DFT results

tetragonal PtNiFe<sub>2</sub>Sr<sub>4</sub>O<sub>12</sub> in I4/mmm was studied in PBE+U, where its electronic density of states near the Fermi level (within about 0.4 eV) equals 0.422 states/eV per atom, its spin polarisation near the Fermi level equals -4.39 % and its highest spin moment of any atom equals 3.613 μB. Within PBEsol, BaPbNb2O6 in P4/mmm is found to have an electronic density of states near the Fermi level (within about 0.4 eV) of 0.301 states/eV per atom. Ni<sub>Rh</sub> in tetragonal RhLi<sub>4</sub>H<sub>4</sub> in I4/m (1 in every 4 substituted) was studied in r²SCAN, where its electronic density of states near the Fermi level (within about 0.4 eV) equals 0.133 states/eV per atom. I substituting for Te (next to 3 V) in WVS2Te2 in P3m1 (1 in 8) was studied in PBE+D3(BJ) (remark: doubtful), where its electronic density of states near the Fermi level (within about 0.4 eV) equals 0.344 states/eV per atom and its spin polarisation near the Fermi level equals -21.62 %.